Crystal, Case, Functional, Remark, ⁷¹Ga NMR quadrupolar coupling parameter C_Q [MHz]
InGaZnO4 with an amorphous structure, "Ga atom (bonded to 4 O; 2.96 Å from the defect) at interstitial H (charge -1; as H on metal; nearest metals Zn at 1.6 Å, In at 1.9 Å, Zn at 2.6 Å, Ga at 3.0 Å and In at 3.3 Å)", HSE06 on r2SCAN geometries, such values missed their lab check; a learned potential made the glass; usually not the lowest form at this charge, 16.1